Computed values

chromium disilicide (CrSi2) (I4/mmm, #139), neutral interstitial H, periodic cell with 27 atoms | DFT (PBE) | max. displacement of host atoms: 0.159 Å
MgAl2S2Se2 (R-3m, #166), -2.4% biaxial strain in the (0001) plane, indexed on the ordered cell | HSE06 hybrid DFT | theoretical largest energy gap near the Fermi level: 3.208 eV | theoretical energy separation between the highest filled and lowest empty states: 3.208 eV
InAlTe3 (Cm) | PBE+D3(BJ) | theoretical Eg: 0.00 eV
WVS4 (P-6m2), As substituting for S (next to 3 V), 1 in 16 | PBE+D3(BJ) | electronic DOS in a window of about ±0.4 eV centered on the Fermi energy: 0.370 states/eV per atom | spin polarization near EF: -6.38 % | total magnetic moment per cell: 2.996 μB | highest spin magnetic moment among all atomic sites: 0.653 μB
GeHfSiN4 (Pm) | DFT (PBE) (remark: doubtful: it includes the strain energy of another functional's geometry) | enthalpy of formation: -0.77 eV atom⁻¹
Ru2PAs (Pmn21), (010) surface, 5.6 Å film | DFT (PBEsol) | avg. NN distance rNN: 2.371 Å | separation of the film's two opposite outermost atomic planes: 4.999 Å | minimum interatomic distance: 2.307 Å
beta-cesium chromium trichloride, (1 0 0)-oriented surface, 6.2 Å thin film | DFT (PBEsol) (remark: not the ground state) | EA: 2.86 eV
LuY (R-3m, #166), (10-10)-oriented surface, 6.0 Å thin film | DFT (PBE) | electronic DOS in a window of about ±0.2 eV centered on the Fermi energy: 2.363 states/eV per atom
Al2BAs3 (P3m1, #156) | HSE06@PBE | theoretical lowest direct bandgap: 1.143 eV
TaW3Si3Ge (Pmm2) | DFT (PBEsol) | unit-cell edge length a: 2.732 Å | b-axis length: 4.843 Å | unit-cell edge length c: 9.053 Å | mass per unit volume: 12.33 g/cc | avg. NN distance rNN: 2.607 Å | average distance between Ta and its 12 nearest neighbours: 2.801 Å
cubic cesium iodide, (1 1 0)-oriented surface, 13.2 Å thin film | DFT (PBE) | surface formation energy: 0.10 J/m²
C14 Laves phase CaLi2 (P63/mmc), (10-10) surface, 5.3 Å film | DFT (PBEsol) | electronic DOS in a window of about ±0.2 eV centered on the Fermi energy: 0.781 states/eV per atom
SnSi3CGe3 (Cm), (010) surface, 7.6 Å film | PET-OMat-S (machine-learned potential) | surface formation energy: 0.74 J/m²
Al4P3N, sheet | HSE06 hybrid DFT | theoretical Eg: 2.15 eV
Zr4PtZn (C2/m), (100) surface, 21.4 Å film | DFT-LDA | avg. NN distance rNN: 2.803 Å | separation of the film's two opposite outermost atomic planes: 19.46 Å | minimum interatomic distance: 2.703 Å
TaVO5 (P21/m, #11), (0 1 0)-oriented surface, 3.7 Å thin film | PBE+U | ionization energy: 6.59 eV
nevskite (bismuth monoselenide), neutral interstitial C, periodic cell with 36 atoms | DFT-LDA (remark: doubtful: the moment doesn't fit the electron count, so bands are partly filled on this k-mesh) | theoretical energy separation between the highest filled and lowest empty states: 0.000 eV
TiGe2O6 (C2/c, #15), (0 0 1)-oriented surface, 10.5 Å thin film | DFT (PBEsol) | EA: 4.62 eV
HfSiN2O (Cm, #8) | DFT (PBE) | mean atomic volume: 14.4 Å³ per atom
RuCo2IrSi8 (Cmmm, #65) | DFT (PBEsol) | electronic DOS in a window of about ±0.4 eV centered on the Fermi energy: 0.376 states/eV per atom
AlGaO3 (Pm, #6) | DFT (PBEsol) | mean atomic volume: 9.7 Å³ per atom
CsO3Cl (Pmn21, #31), (1 0 0)-oriented surface, 16.4 Å thin film | DFT (PBE) | EA: 1.07 eV
LiCu3 (I4/mmm, #139), (1 0 0)-oriented surface, 7.3 Å thin film | PBEsol+D3(BJ) (remark: doubtful: it includes the strain energy of another functional's geometry) | surface formation energy: 2.03 J/m²
ScTiN2 (Pmmn, #59), (0 1 0)-oriented surface, 4.4 Å thin film | DFT (PBE) | surface formation energy: 1.26 J/m²
Zn4TeSSe2 (Cm, #8) | DFT (PBEsol) | mean atomic volume: 22.9 Å³ per atom
GeSi4 (R3m) | DFT (PBEsol) | unit-cell edge length a: 3.881 Å | unit-cell edge length c: 47.47 Å
Ni2GeSi (P21, #4) | DFT (PBEsol) (remark: doubtful: it includes the strain energy of another functional's geometry) | enthalpy of formation: -0.32 eV atom⁻¹
TiGeO4 (P-421m, #113), (0 0 1)-oriented surface, 11.8 Å thin film | DFT (PBE) | ionization energy: 5.52 eV
InAlN2 (R3m, #160), (11-20)-oriented surface, 8.3 Å thin film | HSE06@PBE | theoretical lowest direct bandgap: 1.800 eV; vs measured: Al0.5In0.5N (alloy, wurtzite, P63mc): optical gap 2.56 eV (film, sputtered on sapphire, degenerate n-type 10^20-10^21 cm-3, Burstein-Moss shifted)
rutile stannic oxide, (1 1 0)-oriented surface, 10.1 Å thin film | DFT (PBEsol) | ionization energy: 7.30 eV; vs measured: SnO2 (P42/mnm): ionisation energy 8.6 eV
boron nitride (BN), (10-10)-oriented slab, ca. 9 Å thick, outermost boron exchanged for indium | PBE0@PBE (remark: doubtful: the step to a band edge, which was taken from another method's bands, may not hold here) | EA: 4.29 eV
MgCd4Se5 (Cm, #8), neutral Se vacancy (site 1 of 5), periodic cell with 30 atoms | DFT (PBE) | average outward displacement of the defect's nearest neighbors: -0.226 Å | max. displacement of host atoms: 0.712 Å